Calculated properties

Q: What does DFT-PBEsol give for a rutile-type TiO2–HfO2 superlattice with (001) interfaces (1 and 3 cation planes in turn, stress-free, space group Cmmm, the ideal rutile cell's axes a ≤ b) (remark: the same calculation in PBEsol on the r2SCAN+rVV10 structure missed its lab check)?
A: The high-frequency dielectric constant along a is 5.18, the electronic dielectric constant ε_∞ along b is 5.18 and the optical dielectric constant along the c axis is 5.86.

Q: What does PBEsol on r2SCAN+rVV10 geometries give for Y/F co-substituted rutile TiO2 (1 Ti-site Y and 1 O-site F per 8 f.u.) (most stable configuration found, cell and ions fully relaxed, Cm symmetry, ideal rutile axes (a ≤ b)) (remark: this method missed its lab check)?
A: The high-frequency dielectric constant along a is 6.14, the electronic dielectric constant ε_∞ along b is 6.14 and the optical dielectric constant along the c axis is 6.94.

Task: estimate the DFT (LDA) result for rutile TiO2 ((101) film strained 50% of the way to the lattice of MoO2, space group P1, the ideal rutile cell's axes) (remark: the same calculation in PBEsol on the r2SCAN+rVV10 structure missed its lab check; its symmetry isn't settled).
Answer: high-frequency dielectric constant along a 7.06, electronic dielectric constant ε_∞ along b 7.24 and optical dielectric constant along the c axis 8.88

Q: What does DFT (LDA) give for the Ruddlesden–Popper (RP) compound Ba2HfO4 ((001) thin film, +2% in-plane biaxial strain, P42/ncm, ideal Ruddlesden-Popper setting with a ≤ b) (remark: the same calculation in PBEsol on the r2SCAN+rVV10 structure missed its lab check; functionals give different space groups)?
A: The high-frequency dielectric constant along a is 4.38, the electronic dielectric constant ε_∞ along b is 4.38 and the optical dielectric constant along the c axis is 4.55.

Task: estimate the DFT (LDA) result for SrTiO3 in the perovskite structure with 1 La and 1 Al substituting for Sr and Ti, respectively, per 4 f.u. (most stable configuration found, fully relaxed, P2 symmetry, pseudocubic a ≤ b ≤ c) (remark: the same calculation in PBEsol on the r2SCAN+rVV10 structure missed its lab check).
Answer: high-frequency dielectric constant along a 5.64, electronic dielectric constant ε_∞ along b 5.77 and optical dielectric constant along the c axis 5.73

Task: estimate the DFT-PBEsol result for SrTiO3 (perovskite) ((001) film clamped to the lattice of SrIrO3, space group Ima2, pseudocubic axes a ≤ b) (remark: the same calculation in PBEsol on the r2SCAN+rVV10 structure missed its lab check).
Answer: high-frequency dielectric constant along a 5.94, electronic dielectric constant ε_∞ along b 5.94 and optical dielectric constant along the c axis 6.20

Task: estimate the PBEsol on r2SCAN+rVV10 geometries result for LaAlO3 (perovskite) ((110) epilayer with 0% biaxial strain, sp. gr. R-3c, pseudocubic a ≤ b) (remark: this method missed its lab check; its symmetry isn't settled).
Answer: high-frequency dielectric constant along a 4.81, electronic dielectric constant ε_∞ along b 4.81 and optical dielectric constant along the c axis 4.81

Q: What does DFT (LDA) give for anatase-phase TiO2 with 1 B substituted for Ti and 1 H inserted interstitially in a cell of 8 formula units (most favorable arrangement found, P1 symmetry, no external stress, a ≤ b in the ideal anatase frame) (remark: the same calculation in PBEsol on the r2SCAN+rVV10 structure missed its lab check)?
A: The high-frequency dielectric constant along a is 6.06, the electronic dielectric constant ε_∞ along b is 6.39 and the optical dielectric constant along the c axis is 5.58.

Q: What does DFT (LDA) give for the anatase modification of TiO2 (film with -0.5% equibiaxial strain in the (101) plane, C2/m symmetry, axes labeled as in undistorted anatase) (remark: the same calculation in PBEsol on the r2SCAN+rVV10 structure missed its lab check)?
A: The high-frequency dielectric constant along a is 6.85, the electronic dielectric constant ε_∞ along b is 6.95 and the optical dielectric constant along the c axis is 6.27.

Task: estimate the DFT-PBEsol result for CaTiO3 in the perovskite structure with 1 Al and 1 F substituting for Ti and O, respectively, per 8 f.u. (most stable configuration found, fully relaxed, P1 symmetry, pseudocubic a ≤ b ≤ c) (remark: the same calculation in PBEsol on the r2SCAN+rVV10 structure missed its lab check).
Answer: high-frequency dielectric constant along a 5.75, electronic dielectric constant ε_∞ along b 5.79 and optical dielectric constant along the c axis 5.64

Q: What does DFT (LDA) give for anatase-phase TiO2 with 2 Ga substituted for Ti and 2 H inserted interstitially in a cell of 8 formula units (most favorable arrangement found, P21 symmetry, no external stress, a ≤ b in the ideal anatase frame) (remark: the same calculation in PBEsol on the r2SCAN+rVV10 structure missed its lab check)?
A: The high-frequency dielectric constant along a is 6.23, the electronic dielectric constant ε_∞ along b is 6.23 and the optical dielectric constant along the c axis is 5.26.

Task: estimate the DFT (LDA) result for anatase TiO2 with 2 Al for Ti and 1 O vacancy in 16 formula units (lowest arrangement found, stress-free, space group P2/m, the ideal anatase cell's axes a ≤ b) (remark: the same calculation in PBEsol on the r2SCAN+rVV10 structure missed its lab check; its symmetry isn't settled).
Answer: high-frequency dielectric constant along a 6.14, electronic dielectric constant ε_∞ along b 5.95 and optical dielectric constant along the c axis 5.72

Q: What does DFT (LDA) give for SrTiO3 (perovskite, 8 f.u. cell, 4 Ca in place of Sr) (one special quasirandom structure, (110) film biaxially strained by 0%, Pm phase, pseudocubic a ≤ b) (remark: the same calculation in PBEsol on the r2SCAN+rVV10 structure missed its lab check; for one orientation of the dopants)?
A: The high-frequency dielectric constant along a is 6.14, the electronic dielectric constant ε_∞ along b is 5.72 and the optical dielectric constant along the c axis is 6.16.

Q: What does PBEsol on r2SCAN+rVV10 geometries give for TiO2 in the rutile structure with Ti partially replaced by Mg and Ta (2 and 4, respectively, in 12 formula units) (lowest arrangement found, stress-free, space group Cmmm, the ideal rutile cell's axes a ≤ b) (remark: this method missed its lab check)?
A: The high-frequency dielectric constant along a is 6.10, the electronic dielectric constant ε_∞ along b is 6.10 and the optical dielectric constant along the c axis is 6.69.

Q: What does PBEsol on r2SCAN+rVV10 geometries give for anatase TiO2:In,Ta (4 In and 4 Ta at Ti sites, 8-formula-unit cell) (most stable configuration found, cell and ions fully relaxed, P2/c symmetry, ideal anatase axes (a ≤ b)) (remark: this method missed its lab check)?
A: The high-frequency dielectric constant along a is 4.39, the electronic dielectric constant ε_∞ along b is 4.39 and the optical dielectric constant along the c axis is 4.39.

Task: estimate the DFT-PBEsol result for the Ruddlesden–Popper (RP) compound Sr3Zr2O7 ((001) film at +2% biaxial strain, space group Cmc21, the ideal Ruddlesden-Popper cell's axes a ≤ b) (remark: the same calculation in PBEsol on the r2SCAN+rVV10 structure missed its lab check).
Answer: high-frequency dielectric constant along a 4.37, electronic dielectric constant ε_∞ along b 4.37 and optical dielectric constant along the c axis 4.31

Q: What does PBEsol on r2SCAN+rVV10 geometries give for rutile-phase TiO2 with 1 substitutional Sn on the Ti sublattice per 8-formula-unit supercell ((001) thin film, 0% in-plane biaxial strain, C2/m structure, parent rutile axes a ≤ b) (remark: this method missed its lab check)?
A: The high-frequency dielectric constant along a is 6.80, the electronic dielectric constant ε_∞ along b is 6.80 and the optical dielectric constant along the c axis is 8.07.

Q: What does DFT (LDA) give for TiO2 in the rutile structure with La on 2 of the Ti sites and 1 O site left vacant in 8 formula units (lowest-energy configuration found, (110) film under +2% biaxial strain, space group P1, ideal rutile axes with a ≤ b) (remark: the same calculation in PBEsol on the r2SCAN+rVV10 structure missed its lab check; the rutile cell is partly reconstructed; for one orientation of the dopants)?
A: The high-frequency dielectric constant along a is 5.03, the electronic dielectric constant ε_∞ along b is 5.16 and the optical dielectric constant along the c axis is 5.57.

Q: What does DFT-PBEsol give for SrTiO3 in the perovskite structure with 1 Mg and 2 La substituting for Ti and Sr, respectively, per 8 f.u. (most stable configuration found, fully relaxed, P1 symmetry, pseudocubic a ≤ b ≤ c) (remark: the same calculation in PBEsol on the r2SCAN+rVV10 structure missed its lab check)?
A: The high-frequency dielectric constant along a is 5.78, the electronic dielectric constant ε_∞ along b is 5.84 and the optical dielectric constant along the c axis is 5.79.

Q: What does DFT-PBEsol give for TiO2 in the rutile structure with Ti partially replaced by Y and Mo (2 and 1, respectively, in 8 formula units) (Imm2 symmetry, lowest in energy of the configurations tested, relaxed at zero stress, axes as in ideal rutile (a ≤ b)) (remark: the same calculation in PBEsol on the r2SCAN+rVV10 structure missed its lab check)?
A: The high-frequency dielectric constant along a is 5.38, the electronic dielectric constant ε_∞ along b is 5.38 and the optical dielectric constant along the c axis is 5.95.

Q: What does DFT (LDA) give for a rutile-type TiO2–ZrO2 superlattice with (100) interfaces (cation planes per layer: 2/2, stress: zero, SG Pc, axes: ideal rutile) (remark: the same calculation in PBEsol on the r2SCAN+rVV10 structure missed its lab check)?
A: The high-frequency dielectric constant along a is 5.87, the electronic dielectric constant ε_∞ along b is 5.97 and the optical dielectric constant along the c axis is 6.31.

Task: estimate the DFT-PBEsol result for CaTiO3 in the perovskite structure with 6 Y and 6 Al substituting for Ca and Ti, respectively, per 8 f.u. (single quasirandom supercell, fully relaxed at zero pressure, Pm phase, pseudocubic lattice parameters a ≤ b ≤ c) (remark: the same calculation in PBEsol on the r2SCAN+rVV10 structure missed its lab check).
Answer: high-frequency dielectric constant along a 4.57, electronic dielectric constant ε_∞ along b 4.61 and optical dielectric constant along the c axis 4.52

Q: What does DFT (LDA) give for SrTiO3 (perovskite, 4 f.u. cell, 3 Ba in place of Sr) (lowest arrangement found, (001) film at +1% biaxial strain, space group Pmm2, pseudocubic axes a ≤ b) (remark: the same calculation in PBEsol on the r2SCAN+rVV10 structure missed its lab check; for one orientation of the dopants)?
A: The high-frequency dielectric constant along a is 6.01, the electronic dielectric constant ε_∞ along b is 6.01 and the optical dielectric constant along the c axis is 6.43.

Task: estimate the PBEsol on r2SCAN+rVV10 geometries result for perovskite SrTiO3 with 4 Ba for Sr in 8 formula units (one quasi-random cell, (001) film at -2% biaxial strain, space group P42mc, pseudocubic axes a ≤ b) (remark: this method missed its lab check; for one orientation of the dopants).
Answer: high-frequency dielectric constant along a 6.24, electronic dielectric constant ε_∞ along b 6.24 and optical dielectric constant along the c axis 5.44

Task: estimate the DFT (LDA) result for anatase-phase TiO2 in which hafnium replaces 6 of the titanium atoms in 8 formula units (single SQS, zero stress, space group C2/m, ideal anatase axes with a ≤ b) (remark: the same calculation in PBEsol on the r2SCAN+rVV10 structure missed its lab check).
Answer: high-frequency dielectric constant along a 4.82, electronic dielectric constant ε_∞ along b 4.78 and optical dielectric constant along the c axis 4.53

Q: What does PBEsol on r2SCAN+rVV10 geometries give for perovskite SrTiO3 with 1 Zn for Ti and 2 La for Sr in 4 formula units (lowest arrangement found, stress-free, space group P1, pseudocubic axes a ≤ b ≤ c) (remark: this method missed its lab check)?
A: The high-frequency dielectric constant along a is 5.87, the electronic dielectric constant ε_∞ along b is 5.76 and the optical dielectric constant along the c axis is 5.71.

Task: estimate the DFT-PBEsol result for anatase TiO2 with 1 Al for Ti and 1 P for Ti in 16 formula units (lowest arrangement found, stress-free, space group P1, the ideal anatase cell's axes a ≤ b) (remark: the same calculation in PBEsol on the r2SCAN+rVV10 structure missed its lab check).
Answer: high-frequency dielectric constant along a 6.45, electronic dielectric constant ε_∞ along b 5.99 and optical dielectric constant along the c axis 5.62

Q: What does DFT-PBEsol give for TiO2 in the rutile structure with Sc on 2 of the Ti sites and 1 O site left vacant in 12 formula units (lowest-energy config. found, stress = 0, SG Pm, ideal rutile axes a ≤ b) (remark: the same calculation in PBEsol on the r2SCAN+rVV10 structure missed its lab check; the rutile cell can't hold a distortion that may lower it)?
A: The high-frequency dielectric constant along a is 6.16, the electronic dielectric constant ε_∞ along b is 6.16 and the optical dielectric constant along the c axis is 6.94.

Q: What does PBEsol on r2SCAN+rVV10 geometries give for TiO2 in the rutile structure with Ga on 2 of the Ti sites and 1 O site left vacant in 8 formula units (lowest-energy arrangement considered, 0% biaxial epitaxial strain, (110) film, space group Cm, No. 8, ideal rutile axes ordered a ≤ b) (remark: this method missed its lab check; for one orientation of the dopants)?
A: The high-frequency dielectric constant along a is 6.11, the electronic dielectric constant ε_∞ along b is 6.11 and the optical dielectric constant along the c axis is 7.01.

Task: estimate the PBEsol on r2SCAN+rVV10 geometries result for CaTiO3 in the perovskite structure with 1 La and 1 N substituting for Ca and O, respectively, per 8 f.u. (most stable configuration found, fully relaxed, P1 symmetry, pseudocubic a ≤ b ≤ c) (remark: this method missed its lab check).
Answer: high-frequency dielectric constant along a 6.33, electronic dielectric constant ε_∞ along b 6.33 and optical dielectric constant along the c axis 6.69

Task: estimate the PBEsol on r2SCAN+rVV10 geometries result for SrSnO3 (perovskite) (coherent (110) layer, biaxial misfit strain u_m = -2%, Pnma phase, pseudo-cubic axes ordered a ≤ b) (remark: this method missed its lab check).
Answer: high-frequency dielectric constant along a 4.38, electronic dielectric constant ε_∞ along b 4.38 and optical dielectric constant along the c axis 4.32

Q: What does PBEsol on r2SCAN+rVV10 geometries give for the Ruddlesden–Popper (RP) compound Ba3Ti2O7 ((001) film at +2% biaxial strain, space group Fmm2, the ideal Ruddlesden-Popper cell's axes a ≤ b) (remark: this method missed its lab check)?
A: The high-frequency dielectric constant along a is 5.15, the electronic dielectric constant ε_∞ along b is 5.15 and the optical dielectric constant along the c axis is 5.31.